compound	space group	functional	DOS near E$_F$ (about ±0.2 eV) [states/eV per atom]	mean magnitude of the group velocity on the Fermi surface [10⁵ m/s]
Ru$_2$TaZr	P4/mmm, #123	r2SCAN meta-GGA	0.760	3.690